{"formula": "CuPt-ordered Ga2PAs", "sg": "R3m", "case": "at 1.5 GPa", "xc": "GGA-PBEsol", "m_e* [m₀]": 0.11}
{"formula": "AlBGaP3", "sg": "Cm, #8", "case": "lattice parameters set to GaAlBAs3 values", "xc": "GGA-PBEsol", "remark": "doubtful", "m_e* [m₀]": 0.36}